Calculated properties

r²SCAN predicts that W2AlC in Cm has an average volume per atom of 13 Å³ per atom.
HSE gives Mg5CdTe3Se3 in Pmm2 an average volume per atom of 24 Å³ per atom.
HSE predicts that ZrCuIn in P63mc has an average volume per atom of 19 Å³ per atom.
vdW-DF3-opt1 predicts that Sr6SiGeO2 in Imm2 (at a pressure of 2 GPa) has an average volume per atom of 24 Å³ per atom.